r2SCAN+rVV10 gives Hf₂LiK₃Te₆ (space group #12) a distance between the nearest hafnium and tellurium atoms of 2.90 Å, a distance between the nearest lithium and tellurium atoms of 3.02 Å and a distance between the nearest potassium and tellurium atoms of 3.39 Å.
r2SCAN+rVV10 predicts that DyCsGeI₆ (space group #149) has a distance between the nearest germanium and iodine atoms of 2.99 Å, a distance between the nearest dysprosium and iodine atoms of 3.02 Å and a distance between the nearest cesium and iodine atoms of 3.77 Å.
r2SCAN gives LaAlP₂O₈ (space group #147) a distance between the nearest phosphorus and oxygen atoms of 1.53 Å, a distance between the nearest aluminum and oxygen atoms of 1.87 Å and a distance between the nearest lanthanum and oxygen atoms of 2.65 Å.
r2SCAN gives NbZnSr₂O₆ (space group #14) a distance between the nearest niobium and oxygen atoms of 1.97 Å, a distance between the nearest zinc and oxygen atoms of 2.04 Å and a distance between the nearest strontium and oxygen atoms of 2.56 Å.
r2SCAN+rVV10 gives SrCsAs (space group #62) a distance between the nearest strontium and arsenic atoms of 3.14 Å and a distance between the nearest cesium and arsenic atoms of 3.69 Å.
r2SCAN gives Zn₂Cu₂MgSr (space group #164) a distance between the nearest copper and zinc atoms of 2.49 Å, a distance between the nearest magnesium and copper atoms of 2.79 Å and a distance between the nearest strontium and zinc atoms of 3.38 Å.
r2SCAN gives NpCsBS₄ (space group #11) a distance between the nearest boron and sulfur atoms of 1.91 Å, a distance between the nearest neptunium and sulfur atoms of 2.67 Å and a distance between the nearest cesium and sulfur atoms of 3.44 Å.
r2SCAN+rVV10 gives C₁₃H₁₂MnN₈ (space group #2) a distance between the nearest carbon and hydrogen atoms of 1.08 Å, a d_NN(N–N) of 1.16 Å, a distance between the nearest carbon and nitrogen atoms of 1.29 Å, a d_NN(C–C) of 1.39 Å and a distance between the nearest manganese and nitrogen atoms of 2.15 Å.
r2SCAN gives Zn₃RuLa₂ (space group #166) a d_NN(Zn–Zn) of 2.71 Å, a distance between the nearest ruthenium and zinc atoms of 2.81 Å and a distance between the nearest lanthanum and ruthenium atoms of 3.17 Å.
r2SCAN predicts that CuSc₈Se₃ (space group #6) has a distance between the nearest scandium and copper atoms of 2.68 Å and a distance between the nearest scandium and selenium atoms of 2.70 Å.
r2SCAN gives RuCoNb (space group #194) a distance between the nearest niobium and cobalt atoms of 2.44 Å and a d_NN(Ru–Ru) of 2.65 Å.
r2SCAN+rVV10 predicts that AgKRbAs (space group #11) has a distance between the nearest silver and arsenic atoms of 2.54 Å, a distance between the nearest potassium and arsenic atoms of 3.39 Å and a distance between the nearest rubidium and potassium atoms of 3.47 Å.
r2SCAN+rVV10 predicts that CrCoSe₂ (space group #25) has a distance between the nearest cobalt and selenium atoms of 2.40 Å and a distance between the nearest chromium and selenium atoms of 2.41 Å.
r2SCAN+rVV10 predicts that Sc₃Se₄ (space group #166) has a distance between the nearest scandium and selenium atoms of 2.60 Å.
r2SCAN gives Zn₂MoHf₂ (space group #65) a d_NN(Zn–Zn) of 2.38 Å, a distance between the nearest hafnium and zinc atoms of 2.81 Å and a distance between the nearest molybdenum and zinc atoms of 2.83 Å.
r2SCAN gives NpAuPb₂O₈ (space group #12) a distance between the nearest neptunium and oxygen atoms of 1.86 Å, a distance between the nearest gold and oxygen atoms of 1.99 Å and a distance between the nearest lead and oxygen atoms of 2.22 Å.
r2SCAN+rVV10 predicts that C₁₀H₁₇NO₃ (space group #4) has a distance between the nearest carbon and hydrogen atoms of 1.09 Å, a distance between the nearest carbon and oxygen atoms of 1.23 Å and a distance between the nearest carbon and nitrogen atoms of 1.35 Å.
r2SCAN gives LaCu4Ga6 (space group P-6m2) a distance between the nearest copper and gallium atoms of 2.48 Å and a distance between the nearest lanthanum and gallium atoms of 3.19 Å.
r2SCAN gives BaMg5As4 (space group P-3m1) a distance between the nearest magnesium and arsenic atoms of 2.65 Å and a distance between the nearest barium and arsenic atoms of 3.33 Å.
r2SCAN predicts that Zn₅Fe (space group #65) has a distance between the nearest iron and zinc atoms of 2.63 Å and a d_NN(Zn–Zn) of 2.63 Å.
r2SCAN+rVV10 predicts that C20H14ClFeNO2 (space group P-1) has a distance between the nearest hydrogen and carbon atoms of 1.08 Å, a distance between the nearest carbon and oxygen atoms of 1.21 Å, a d_NN(C–C) of 1.35 Å, a distance between the nearest nitrogen and carbon atoms of 1.40 Å, a distance between the nearest carbon and chlorine atoms of 1.74 Å and a distance between the nearest iron and carbon atoms of 2.02 Å.
r2SCAN+rVV10 gives C20H14Te2 (space group C2/c) a distance between the nearest carbon and hydrogen atoms of 1.08 Å, a d_NN(C–C) of 1.37 Å and a distance between the nearest carbon and tellurium atoms of 2.13 Å.
r2SCAN predicts that AgLa₂O₂ (space group #139) has a distance between the nearest lanthanum and oxygen atoms of 2.38 Å and a distance between the nearest silver and lanthanum atoms of 3.56 Å.
r2SCAN+rVV10 predicts that CrInBa₂Te₅ (space group #36) has a distance between the nearest indium and tellurium atoms of 2.71 Å, a distance between the nearest chromium and tellurium atoms of 2.78 Å and a distance between the nearest barium and tellurium atoms of 3.40 Å.